Calculated properties

Formula & Symmetry & Theory & Diffusion Monte Carlo cohesive energy [eV per atom] \\
\hline
ordered PtSe$_{0.5}$S$_{0.5}$ & P$\bar{4}$m2 & diffusion Monte Carlo on cohesion (with LDA's fixed nodes) & 4.58 \\